First-principles data

a-InGaZnO4 (low density, 4.75 g/cc), Ga atom (neighbours O at 1.88, 1.90 and 1.92 Å; nearest metal Ga at 2.81 Å; 1.78 Å from the defect) with the most spin in its sphere at an O vacancy holding two H (charge +1; as H2; the missing O was bonded to 1 Ga and 2 Zn; nearest metals Ga at 1.8 Å, Zn at 2.6 Å, Zn at 2.8 Å, In at 3.1 Å and Ga at 3.7 Å)
functional: LAK on r2SCAN geometries
remark: a learned potential made the glass; the structure isn't a minimum in HSE06; this form is never the stable one in HSE06
net s spin on the atom (in its PAW sphere): 0.152 electrons
net p spin on the atom (in its PAW sphere): 0.111 electrons
net d spin on the atom (in its PAW sphere): 0.004 electrons